Computed values

1. graphane (CH) (P-3m1), strained +3% in shear between [11-20] and [1-100]: PBE+D3(BJ) ΔE vs. the undeformed cell 4.518 meV atom⁻¹, σ_shear 7.616 GPa